DFT results

Task: estimate the r2SCAN+rVV10 result for the reaction O-H* + Hf(NO3)4 → O-Hf(NO3)3* + HNO3 on OH-terminated amorphous Ta2O5 (4.7 OH nm⁻²) (1.27 nm² supercell) (remark: one patch of a glass that a learned potential made; the saddle may be that of another motion; the slab has a lower form).
Answer: zero-point correction to the transition-state energy (relative to the separated reactants) 0.05 eV

Task: estimate the r2SCAN+rVV10 result for the reaction P-O + H2O → P-OH + H-O of one molecule with one P-O bond in amorphous phosphosilicate with a 1:8 phosphorus-to-silicon atom ratio (represented by Si32P4O74) (one bond chosen as representative, 1.59 Å long, coordination 4 O at the attacked P and 2 P at the leaving O, angle at that O 133°) (remark: the glass is a bond-switching model; the highest of 2 saddles; the H passes by way of another atom; a higher saddle may lie on the way).
Answer: zero-point correction to the transition-state energy (relative to the free gas and the empty glass) 0.00 eV